Simulation summary

Crystal	Space group	Functional	Result
LaNiOs	Imma	r2SCAN	mean imaginary part of the interband dielectric function from 800 to 2500 nm 44
Hf6CoSn2	P-62m	r2SCAN	⟨q$_{Bader}$⟩(Hf) 0.93 e; ⟨q$_{Bader}$⟩(Co) -2.24 e; ⟨q$_{Bader}$⟩(Sn) -1.66 e
Mg$_{5}$Zn$_{3}$	Cmmm	r2SCAN	mean atomic volume 18.6 Å^3/atom
Rb2NaRh3F12	R-3m	r2SCAN	absolute value of eQV_zz/h at the sodium nucleus 1.83 MHz; highest Na NQR frequency 0.914 MHz; V$_{zz}$(Rh) -11.9 ×10²¹ V/m²; EFG asymmetry parameter η at the Rh site 0.05
TiSbTe4	C2/m	r2SCAN+rVV10	absolute value of eQV_zz/h at the antimony nucleus 68.3 MHz; highest Sb NQR frequency 18.7 MHz
SrCrCmZrO6	R3m	r2SCAN+U shifted to the HSE06 gap	static refractive index n(0) 2.05; electronic dielectric constant 4.20; refractive index at 589 nm 2.09; long-wavelength birefringence 0.022; Δn at 589 nm 0.022; Abbe number (ν$_{d}$) 42
SrPb₂US₆	R3	r2SCAN+rVV10	average Bader volume per Sr atom 19.1 Å³; average Bader volume per Pb atom 25.7 Å³; average Bader volume per U atom 17.6 Å³; average Bader volume per S atom 31.5 Å³
LaAmO$_{4}$	R$\bar{3}$m	r2SCAN	magnetic moment 0.67 Bohr magnetons per atom